{"formula": "non-crystalline InSiSe (atomic ratio In:Si:Se = 7:14:79)", "xc": "r2SCAN+rVV10", "remark": "a learned potential made the glass", "gravimetric density [g/cc]": 4.062, "Young's modulus (Y) [GPa]": 13.9, "mean coordination": 2.51, "bond length averaged over all bonds [Å]": 2.398, "energy of formation [eV/atom]": -0.216}
{"formula": "non-crystalline Ga17.3Si9.8W6.8O66", "xc": "r2SCAN with HSE06's shift", "remark": "a learned potential made the glass", "theoretical Tauc band gap [eV]": 4.59, "refractive index n at λ = 633 nm": 1.700}
{"formula": "non-crystalline SbSeS (atomic ratio Sb:Se:S = 5:50:45)", "xc": "r2SCAN with HSE06's shift", "remark": "a learned potential made the glass", "refractive index n at λ = 1550 nm": 2.467}
{"formula": "non-crystalline Zn18.5Si9.3W7.4Ge1.9O63", "xc": "r2SCAN+rVV10", "remark": "a learned potential made the glass", "gravimetric density [g/cc]": 4.866, "Young's modulus (Y) [GPa]": 58.9, "average cation CN": 4.35, "bond length averaged over all bonds [Å]": 1.855, "energy of formation [eV/atom]": -2.17}
{"formula": "non-crystalline GaSiS (atomic ratio Ga:Si:S = 5:20:75)", "xc": "r2SCAN+D3", "remark": "a learned potential made the glass", "theoretical gap without tail states [eV]": 2.56}
{"formula": "amorphous Ag20Ge19Si11S50", "xc": "r2SCAN with HSE06's shift", "remark": "a learned potential made the glass", "refractive index n at λ = 1550 nm": 2.671}
{"formula": "non-crystalline InGeSe (atomic ratio In:Ge:Se = 9:48:43)", "xc": "r2SCAN with HSE06's shift", "remark": "a learned potential made the glass", "refractive index n at λ = 1550 nm": 4.126}
{"formula": "non-crystalline GaGeTeSe (atomic ratio Ga:Ge:Te:Se = 27:5:47:21)", "xc": "r2SCAN with HSE06's shift", "remark": "a learned potential made the glass; this method failed a lab check: Tauc gap, between like materials", "theoretical Tauc band gap [eV]": 0.775}
{"formula": "non-crystalline Al–B–Mg–Zr–O–N (14.8 at.% Al, 12.7 at.% B, 7 at.% Mg, 6.6 at.% Zr, 54.3 at.% O and 4.7 at.% N)", "xc": "r2SCAN meta-GGA", "remark": "a learned potential made the glass", "low-frequency dielectric constant": 9.84}
{"formula": "non-crystalline GeTeS (atomic ratio Ge:Te:S = 24:26:50)", "xc": "r2SCAN with HSE06's shift", "remark": "a learned potential made the glass; this method failed a lab check: Tauc gap, between like materials", "theoretical Tauc band gap [eV]": 1.35}
{"formula": "non-crystalline Si14.1Y13.8B9.3O62.8", "xc": "r2SCAN+rVV10", "remark": "a learned potential made the glass", "gravimetric density [g/cc]": 3.518, "Young's modulus (Y) [GPa]": 80.6, "average cation CN": 4.77, "bond length averaged over all bonds [Å]": 1.959, "energy of formation [eV/atom]": -3.21}
{"formula": "non-crystalline SiB0.714C1.5N0.357 (2.914 g/cm3)", "xc": "r2SCAN with HSE06's shift", "remark": "a learned potential made the glass; this method failed a lab check: refractive index", "refractive index n at λ = 633 nm": 2.806}